{"compound": "LaIn3", "space_group": "Pm-3m", "method": "r2SCAN+rVV10", "V/N [Å3/atom]": 26.6}
{"compound": "Ba2SnSi2O8", "space_group": "P4bm", "method": "r2SCAN+U", "V/N [Å3/atom]": 15.0}